Calculated properties

Compound	Case	Theory	Remark	Result
a free-standing (101) film of 8 cation layers cut from non-polar orthorhombic (Pbcn) Hf0.5Zr0.5O2	indexed on a 4.9 × 5.7 × 5.2 Å cell, Hf and Zr in alternate planes, with 2 H2O taken up on each face per 41 Å² cell	PBEsol on r²SCAN+rVV10 geometries	the same calculation in r2SCAN+rVV10 missed its lab check; the bare film is only metastable; it may have no barrier to the lower form; only metastable	energy change from the bare film (per H2O taken up, negative if favorable) -1.515 eV
free-standing (100) slab of antipolar orthorhombic (Pbca) ZrO<sub>2</sub> with 6 cation layers	Miller indices referred to a 10.1 × 5.3 × 5.1 Å cell, NH substituted for O, 1 per 27 Å² surface cell on each side	PBEsol on r²SCAN+rVV10 geometries	not checked against measurements; the bare film is only metastable	energy change from the bare film (per O replaced by NH, taking up NH3 and giving off H2O, negative if favorable) 1.336 eV